With PBE, we obtain for MoN₂V (space group P6₃/mmc) (-0.8% isotropic strain within the (0001) plane) a strain normal to the (0001) plane of 0.333 %.